formula & symmetry & system & method & remark & result \\
\hline
hexagonal Ca$_{3}$Au$_{2}$AgTl$_{3}$ & P$\bar{6}$2m, hexagonal & - & PET-OMAD-S (machine-learned potential) & - & Voigt–Reuss–Hill shear modulus 20.49 GPa; E$_{VRH}$ 54.16 GPa; C$_{11}$ 88.79 GPa; C$_{12}$ 40.32 GPa; C$_{13}$ 43.83 GPa; C$_{33}$ 48.78 GPa \\
tetragonal Sc$_{5}$Sb$_{4}$Te & I4/m, tetragonal & - & WC & - & atomic volume 24.6 Å³/atom \\
L10 VIr & P4/mmm & - & r2SCAN+SOC & - & calculated energy gap 0.00 eV \\
trigonal ordered Cd$_{0.25}$Hg$_{0.75}$S$_{0.625}$Te$_{0.375}$ & P3m1, trigonal & - & PET-MAD-S 1.6 (machine-learned potential) & - & lowest zone-center optical phonon frequency (negative if imaginary) 12.48 cm⁻¹ \\
WS2 & - & sheet & GFN1-xTB (tight binding) & - & lowest zone-center optical phonon frequency (negative if imaginary) 308.4 cm⁻¹ \\
cubic Cs$_{2}$LiNF$_{6}$ & Fm$\bar{3}$m, cubic & at 3 GPa & HSE06 & without LO-TO splitting & maximum zone-center phonon frequency (no LO-TO splitting) 466 cm⁻¹ \\
L12 PuAl$_{3}$ & - & +4.5% biaxial strain in the (001) plane & PBEsol & doubtful & energy relative to the unstrained structure 37.24 meV atom⁻¹ \\
orthorhombic Ta$_{3}$W$_{3}$Ti$_{2}$ & Immm, orthorhombic & - & EAM (force field) & - & bulk modulus B 191 GPa \\